DFT results

We ran r²SCAN on the Mg-Pd-In compound Mg₄PdIn₃ in P4/mmm and found that its ρλ along the worst axis is 13.4 ×10⁻¹⁶ Ω m².
We ran r²SCAN on the Sr-Rh-Ir compound Sr₂RhIr in Amm2 and found that its ρλ along the worst axis is 37.7 ×10⁻¹⁶ Ω m².
When the Y-Au-In compound Y₆AuIn₅ in Cmmm is calculated with r²SCAN, the ρλ along the worst axis is 24.4 ×10⁻¹⁶ Ω m².
When the tungsten carbide W₉C₄ in R32 is calculated with r²SCAN, the ρλ along the worst axis is 20.0 ×10⁻¹⁶ Ω m².